Simulation summary

Crystal & Space group & Case & Theory & Remark & Result \\
\hline
niobium carbide & Fm3̄m & Zr impurity, chemical-potential range limited by precipitation of the pure elements or by vacancies forming spontaneously, without other compounds as competing phases & optB86b-vdW on r2SCAN geometries & the same calculation in r2SCAN missed its lab check; this route is in doubt & equilibrium Ea for Nb-vacancy-assisted diffusion from the ground-state site, Nb-rich 8.66 eV; C-rich equilibrium activation enthalpy of diffusion via V_Nb, with its most stable site as the zero of energy 8.53 eV \\
Ia-3 phase of In₂O₃ with tellurium incorporated at 3.12% of its indium sites (9.5×10²⁰ dopants per cm³) & - & periodic supercell, dopant charge state q = 0, site next to 6 O, undoped r2SCAN cell parameters, site point group 3, SOC not included & HSE06 on r2SCAN geometries & not checked against measurements; another form is close in energy, and other methods may prefer it & penetration of the Fermi level into the rigid conduction band of the undoped host filled with as many electrons 1.201 eV; N(EF) of the undoped host with rigid bands filled to the same electron concentration 1.5e+21 per eV per cm³ \\
near-interface Ga dangling bond (N3 backbonds) + NH₂, Si₃N₄ on polar Al₀.₂₅Ga₀.₇₅N & - & depth 0.6 Å in Al₀.₂₅Ga₀.₇₅N from interface 1 between metal-polar (0001) Al₀.₂₅Ga₀.₇₅N and Si₃N₄ & HISS & one site in one model; the site was built around H, so may be tight; a lower structure may be missing; the passivant also bonds to other atoms; its depth differs with its charge; not checked against measurements & passivation reaction energy (negative if exothermic) exchanging atoms with N₂ molecules and H₂ molecules at a Fermi level at mid-gap of Al₀.₂₅Ga₀.₇₅N -2.32 eV; reaction energy for defect + NH₃ → passivated defect + 1/2 H₂ (negative if exothermic), Fermi level at midgap of Al₀.₂₅Ga₀.₇₅N -1.09 eV \\
zinc in place of an ruthenium atom in amorphous Ru₇₂B₂₈ & - & arithmetic mean over sites & PBEsol on r2SCAN geometries & the same calculation in r2SCAN missed its lab check; a learned potential made the glass; other atoms move most in some hops; some hops end in hardly any well; some hops differ from the host atom's; sites were chosen for an easy hop of the host's atom & activation energy of the vacancy hop relative to that of Ru itself (difference in barriers minus vacancy binding) -0.65 eV \\
wurtzite AlN & P63mc & Zr on Al's site next to a vacancy of Al, charge -1, spin 1/2, about C1 symmetry, nucleus: Al with 4 N at 1.86 to 1.89 Å, 1.89 Å from the atom with the most spin & HSE06 & the isotropic part lacks core polarization & principal ²⁷Al hyperfine coupling of smallest magnitude -23.3 MHz; ²⁷Al principal hyperfine constant Aii (middle in magnitude) -26.8 MHz; largest-magnitude principal component of A(²⁷Al) -27.3 MHz \\
bare C54-TiSi2(001) & - & Si atom (in C3H9Si; bonded to 3 C, and to Si and Ti of the surface) of reacted SiMe3(OMe) (split into C3H9Si (on Si and Ti) and CH3O (on Ti)), coverage 0.64 per nm² & RPBE ΔSCF on r2SCAN+rVV10 geometries & not checked against measurements; the thin slab distorts; the surface is metastable, as it has a lower form; other products may be lower & core-level Si 2p3/2 binding-energy shift (relative to Si bonded to O and 3 C in gaseous SiMe3(OMe), after adding the adsorbate-free surface's work function) -2.47 eV \\
a 3-atom Mn cluster on monolayer MoSe2 & - & unreacted with the surface & r2SCAN+rVV10 & this method missed its lab check; rests on an intact structure that is metastable against reacting with the surface & E(heaped or upright) − E(flat-lying) 0.10 eV \\
monoclinic HfO2 & P21/c & Ti on Hf's site next to interstitial N, charge -1, on the O site with 3 Hf at 2.04 to 2.14 Å, atom: Ti with 7 O at 1.94 to 2.50 Å and 1 N at 1.98 Å, part of the defect & PBEsol ΔSCF on r2SCAN geometries & such values missed their lab check, which had only other elements & Ti 2p core-level binding energy shift relative to substitutional Ti on the Hf site in charge state 0 -0.97 eV \\
non-crystalline In-Zn oxide of metal composition In:Zn = 2:1 & - & In atom (bonded to 5 O and 1 H; to 5 O without the defect; 2.15 Å from the defect) at two interstitial H from a split H2 (charge 0; as one H on metal and a hydroxyl; the metals nearest to either H are Zn at 1.7 Å, In at 2.1 Å, In at 2.6 Å, In at 2.8 Å and In at 2.9 Å) & LAK on r2SCAN geometries & such values missed their lab check, which had only other elements; a learned potential made the glass & C_Q (e²qQ/h) of ¹¹⁵In 152 MHz \\
In-Ga-Zn oxide (amorphous, 3:1:1 metal atomic ratio) & - & O atom (of a hydroxyl; neighbours Zn at 2.01 Å (which has 4 O), In at 2.12 Å (4 O), Zn at 2.18 Å (5 O); H at 1.013 Å; 1.01 Å from the defect) at interstitial H (charge -1; as a hydroxyl; nearest metals In at 2.3 Å, Zn at 2.3 Å, Zn at 2.6 Å, In at 2.7 Å and In at 2.8 Å) & r²SCAN & such values missed their lab check; a learned potential made the glass; it may ionize in a larger cell; metals trap two of the electrons, and in HSE06 such forms are almost never as stable as charge +1; the sign means little, as η is near 1 & C_Q(¹⁷O) -3.09 MHz; quadrupole asymmetry parameter η 0.95 \\
In-Ga-Zn oxide (amorphous, 10:1:1 metal atomic ratio) & - & In atom (bonded to 5 O; 3.25 Å from the defect) at interstitial H (charge +1; as a hydroxyl; nearest metals In at 2.5 Å, In at 2.6 Å, In at 2.6 Å, In at 2.7 Å and In at 3.2 Å) & LAK on r2SCAN geometries & such values missed their lab check, which had only other elements; a learned potential made the glass & C_Q (e²qQ/h) of ¹¹⁵In 248 MHz \\
parallel bilayer of H-WTe2 on GaS in AbbA BcB stacking & - & stacking order: bottom → top, anions: uppercase, in-plane lattices: strained to match & LDA & not checked against measurements & calculated energy band gap 1.02 eV \\
reaction Ru(dmbd)(CO)* → Ru(CO)* + dmbd* on Al/Ru-terminated RuAl(110) & - & dmbd: 2,3-dimethylbutadiene & rev-vdW-DF2 & close to its periodic image, so may depend on the cell's size & ruthenium-carbon distance in the activated complex (bond being broken) 2.57 angstrom; absolute value of the transition-state imaginary frequency, frozen slab 58 1/cm; net charge on the adsorbate at the saddle point (Bader partitioning) -0.91 e; zero-point energy correction to the forward activation energy 0.00 eV \\
initially bare CoSi2(111), ending in a Si-Co-Si trilayer, after adsorbing 3.6 Br per nm² & - & reaction Br(g) → Br(surface), 1.10 nm² cell & r2SCAN+rVV10 & not checked against measurements & average reaction energy from zero to this coverage -3.07 eV \\
amorphous In-Ga-Zn oxide (In:Ga:Zn = 2:1:3) & - & O atom (neighbours Ga at 1.88 Å (which has 4 O), In at 2.18 Å (5 O), In at 2.25 Å (4 O), In at 2.34 Å (5 O); 2.6 Å from the defect) at an O vacancy (charge 0; the missing O was bonded to 3 In; nearest metals In at 1.9 Å, In at 2.0 Å, In at 2.6 Å, Ga at 2.7 Å and Ga at 3.2 Å) & LAK with a full core hole on r2SCAN geometries & such values missed their lab check; a learned potential made the glass & O K-edge XANES onset shift (same atom, with defect minus without) -0.29 eV; shift of the intensity-weighted mean energy of the O K-edge absorption vs. the same atom with the defect absent -0.12 eV \\
diamond(111) fully terminated by H, one H per top-layer C atom & - & ordered monolayer of the alkyne C20H38 (C-H* + R-C≡CH → C-CH=CHR*, R = octadecyl), Γ = 4.56 molecules nm⁻², 1/cell & rev-vdW-DF2 & - & total number of gauche linkages in the tails 0 per cell; mean number of surface anchoring bonds 1 per molecule; bond length from the molecule's C to the surface's C 1.53 Å \\